Computed values

## Co$_{2}$PdNi (space group I$\bar{4}$m2), (100) surface plane, 3.6-Å-thick slab
HSE06 results
remark: doubtful: the cells may be in different spin or electronic states, so their differences needn't come from the stated change
magnetic moment: 1.38 μ_B/atom

## MoAl (space group P4/nmm)
r2SCAN+SOC results
V/N: 15.2 Å3/atom

## Li2MgBr4 (space group Cmmm), Zn substituting for Mg, 1 in 8
HSE06 results
computed largest energy gap near the Fermi level: 5.334 eV
computed E$_{gap}$ (HOMO-LUMO): 5.334 eV

## SrIrCoSi$_{2}$ (space group I$\bar{4}$m2)
r2SCAN+rVV10 results
D(E) averaged from about 0.4 eV below to about 0.4 eV above E$_{F}$: 0.351 states/eV per atom

## Hf$_{2}$TaSi$_{2}$ (space group P4/mbm)
r2SCAN+rVV10 results
V/N: 17.0 Å3/atom

## CuNbO$_{3}$ (space group R$\bar{3}$)
PET-OMat-S+D3(BJ) (machine-learned potential) results
elastic stiffness coefficient c$_{11}$: 191.0 GPa
elastic stiffness coefficient c$_{12}$: 156.6 GPa
elastic stiffness coefficient c$_{13}$: 76.14 GPa
elastic stiffness coefficient c$_{33}$: 135.9 GPa
elastic stiffness coefficient c$_{44}$: -2.84 GPa
highest phonon frequency at q = 0 for the cell used in the calculation: 646.0 1/cm

## K$_{2}$NiF$_{6}$ (space group Fm$\bar{3}$m), (110) surface plane, 8.6-Å-thick slab
r²SCAN results
computed minimum direct band gap: 2.180 eV

## Bi5SbSe3Te6 (space group Cm)
HSE06+D3(BJ) results
electron band mass: 0.13 m_e

## Sr$_{2}$FeTaO$_{6}$, (010)-cut slab, approximately 11 Å thick
r²SCAN results
remark: not the ground state
magnetic moment: 0.50 μ_B/atom

## TaVN (space group P3m1)
PBEsol results
elastic stiffness coefficient c$_{13}$: 176.9 GPa
elastic stiffness coefficient c$_{33}$: 457.8 GPa
elastic stiffness coefficient c$_{44}$: 115.8 GPa
isotropic Poisson ratio (VRH): 0.277
longitudinal wave velocity of the polycrystalline aggregate: 6.266 km/s
v$_{t}$ (polycrystal): 3.481 km/s

## SbP (space group P$\bar{1}$), ultrathin sheet, 1-layer-thick film
HSE06+D3(BJ) results
D(E) averaged from about 0.2 eV below to about 0.2 eV above E$_{F}$: 0.100 states/eV per atom

## LiCaCl$_{3}$ (space group R3c), neutral Li$_{Ca}$ defect, supercell of 40 atoms
LDA results
remark: doubtful: the moment doesn't fit the electron count, so bands are partly filled on this k-mesh
total spin magnetic moment of the cell: 0.684 μ_B
maximum local spin moment: 0.079 μ_B

## güggenite (MgCu$_{2}$O$_{3}$), Sb$_{Mg}$ defect, on 1 of 8 sublattice sites
r2SCAN+SOC results
D(E) averaged from about 0.4 eV below to about 0.4 eV above E$_{F}$: 0.417 states/eV per atom

## tetragonal scheelite BiVO$_{4}$
MACE-MPA-0+D3(BJ) (machine-learned potential) results
elastic stiffness coefficient c$_{44}$: 48.32 GPa
isotropic Poisson ratio (VRH): 0.338
longitudinal wave velocity of the polycrystalline aggregate: 5.384 km/s
v$_{t}$ (polycrystal): 2.661 km/s
elastic Debye temperature θ$_{D}$: 379.6 K

## Cd5Zn2S4Se3 (space group R3m)
LDA results
computed largest energy gap near the Fermi level: 0.293 eV
computed E$_{gap}$ (HOMO-LUMO): 0.293 eV

## BaSr$_{2}$Mg$_{2}$As$_{4}$ (space group C2/m)
vdW-DF3-opt2 results
remark: doubtful: it includes the strain energy of another functional's geometry
E$_{form}$: -1.01 eV atom⁻¹

## CaTiO3 (space group Imma), neutral O vacancy (4-fold site), 40-atom cell, from the pure elements
r2SCAN+D3(BJ)-ATM results
energy of formation: 6.09 eV

## In$_{2}$STe$_{2}$ (space group Fdd2), neutral In$_{Te}$ defect, 30 atoms per supercell, pure elements as reference
PBEsol results
remark: doubtful
energy of formation: 1.33 eV

## BaMgBiF (space group P4/nmm), Fe$_{Mg}$ defect, on 1 of 8 sublattice sites
r2SCAN+rVV10 results
total spin magnetic moment of the cell: 4 μ_B
maximum local spin moment: 3.416 μ_B

## Co$_{5}$BSi$_{2}$ (space group I4/mcm), (101) surface plane, 9.6-Å-thick slab
PBEsol results
magnetic moment: 0.42 μ_B/atom

## K2Na2HgAs2 (space group R-3m), (11-20) surface, 5.3 Å film
r2SCAN+D3(BJ)-ATM results
ionization potential: 3.02 eV

## Fe$_{6}$Pt$_{2}$PdNi (space group P4mm)
r²SCAN results
elastic stiffness coefficient c$_{13}$: 165.5 GPa
elastic stiffness coefficient c$_{33}$: 219.9 GPa
elastic stiffness coefficient c$_{44}$: 89.05 GPa
maximum local spin moment: 3.299 μ_B
isotropic Poisson ratio (VRH): 0.373

## CdZn$_{4}$SeTe$_{4}$ (space group R3m), (11$\bar{2}$0) surface plane, 8.6-Å-thick slab
TM results
remark: doubtful: it includes the strain energy of another functional's geometry
surface formation energy: 0.29 J/m2

## MgTiCu$_{4}$ (space group F$\bar{4}$3m), Hf$_{Ti}$ defect, on 1 of 4 sublattice sites
PBEsol results
D(E) averaged from about 0.4 eV below to about 0.4 eV above E$_{F}$: 0.620 states/eV per atom